Hg2Al (P21/m) by N12 => enthalpy of formation 0.12 eV atom⁻¹
WNb3B4 (Cm, #8) by PET-OMat-S (machine-learned potential) => enthalpy of formation -0.68 eV atom⁻¹
InCaCl3 (Cmcm, #63) by vdW-DF-cx => enthalpy of formation -2.07 eV atom⁻¹
TiCrC2 (R3m) by LDA (remark: doubtful: it includes the strain energy of another functional's geometry) => enthalpy of formation -0.45 eV atom⁻¹
Al2CuZnPd4 (Cmmm, #65) by LDA (remark: doubtful: it includes the strain energy of another functional's geometry) => enthalpy of formation -0.71 eV atom⁻¹
K4GaI5 (I4) by PET-MAD-S 1.6 (machine-learned potential) => enthalpy of formation -1.54 eV atom⁻¹
AlAg5 (P-62m, #189) by HSE06 (remark: doubtful: it includes the strain energy of another functional's geometry) => enthalpy of formation -0.04 eV atom⁻¹
MoCs2OBr5 (I4mm, #107) by HSE06 => enthalpy of formation -1.53 eV atom⁻¹
Zr3Ge (Pm-3m, #221) by PBEsol => enthalpy of formation -0.43 eV atom⁻¹
LaYTl2S4 (P2/m) by r2SCAN => enthalpy of formation -1.75 eV atom⁻¹
Pd3Al2 (I4/mmm) by HSE06 => enthalpy of formation -1.02 eV atom⁻¹
Ir3Zr2Mg (P4/mmm, #123) by HSE06 => enthalpy of formation -0.89 eV atom⁻¹
NbCoO3 (R-3, #148) by r²SCAN+rVV10 (remark: not the ground state) => enthalpy of formation -2.15 eV atom⁻¹
Sn2Ge4Se2Te3S (Cm, #8) by optB86b-vdW (remark: doubtful: it includes the strain energy of another functional's geometry) => enthalpy of formation -0.27 eV atom⁻¹
CuAuSc2Ge2 (P3m1, #156) by HSE06 (remark: doubtful: it includes the strain energy of another functional's geometry) => enthalpy of formation -0.76 eV atom⁻¹
Al3Ga3N5As (P3m1, #156) by WC (remark: doubtful: it includes the strain energy of another functional's geometry) => enthalpy of formation -0.85 eV atom⁻¹
Ga2Cr5Zr (P-4m2, #115) by vdW-DF-cx (remark: doubtful: it includes the strain energy of another functional's geometry) => enthalpy of formation 0.03 eV atom⁻¹
RhY2Si2 (P4/mbm, #127) by AM05 => enthalpy of formation -0.98 eV atom⁻¹
IrTi (Pnma, #62) by vdW-DF-cx => enthalpy of formation -0.80 eV atom⁻¹
ordered Mg0.4Cd0.4Zn0.2Te (I-4m2, #119) by r2SCAN => enthalpy of formation -0.75 eV atom⁻¹
ordered MnS0.25Te0.75 (R3m, #160) by r2SCAN (remark: not the ground state) => enthalpy of formation -0.64 eV atom⁻¹
Na4Au2PAs (Amm2) by HSE06 => enthalpy of formation -0.52 eV atom⁻¹
Al3PtTaTi (Amm2, #38) by r²SCAN+D3(BJ)-ATM => enthalpy of formation -0.60 eV atom⁻¹
PbIn4S3 (I4/mmm, #139) by PET-MAD-S 1.6 (machine-learned potential) => enthalpy of formation -0.39 eV atom⁻¹